First-principles data

We ran LDA+U on C4Cl3CoO4Sn (R3) and found that its calculated VBM–CBM gap is 3.02 eV.

We ran HSE06 on Ti2VMoC4 (C2/m) and found that its calculated VBM–CBM gap is 0.00 eV.

We ran r2SCAN+D3(BJ)-ATM on Cu3N (Pm-3m) (+0.8% biaxial strain in the (110) plane) and found that its calculated VBM–CBM gap is 0.18 eV. When unstrained Cu3N (anti-ReO3, Pm-3m) is measured, the optical gap is 1.92 eV (UV-vis absorption).

We ran HSE06 on Ga3Al2P4As (R3m) and found that its calculated VBM–CBM gap is 1.94 eV.

When monoclinic PbSbSe2I (C2/m) (at 6 GPa) is calculated with GLLB-SC, the calculated VBM–CBM gap is 1.38 eV.

We ran HSE06+D3(BJ) on orthorhombic C6H6O7 (P212121) (at 1.5 GPa) and found that its calculated VBM–CBM gap is 6.20 eV.

We ran HSE06 on orthorhombic ScB3N4 (Amm2) and found that its calculated VBM–CBM gap is 3.42 eV.

When trigonal Ge3Sn4C5 (P3m1) is calculated with LDA, the calculated VBM–CBM gap is 0.00 eV.

When triclinic NaAgTa2N4 (P1) (at 8 GPa) is calculated with LDA, the calculated VBM–CBM gap is 1.35 eV.

We ran HSEsol on TiV3O8 (Pm) and found that its calculated VBM–CBM gap is 2.03 eV.

When monoclinic In3Ga2AlP6 (Pm) (+4.5% shear strain between [010] and [100]) is calculated with WC+SOC, the calculated VBM–CBM gap is 0.92 eV.

When Fe3CoPtNi7 (Pmmm) (-0.5% biaxial strain in the (001) plane) is calculated with HSE06, the calculated VBM–CBM gap is 0.00 eV.

We ran mBEEF on trigonal Pd2AuCoSn4 (P-3m1) and found that its calculated VBM–CBM gap is 0.00 eV.

When orthorhombic CuSbTe2 (Cmmm) is calculated with WC, the calculated VBM–CBM gap is 0.00 eV.

When orthorhombic Be2AsN3 (Cmc21) (on the lattice of Be2PN3) is calculated with HSE06, the calculated VBM–CBM gap is 5.46 eV.

We ran mBJ on Sc3InN4 (C2/c) (+1.5% biaxial strain in the (001) plane) and found that its calculated VBM–CBM gap is 1.90 eV.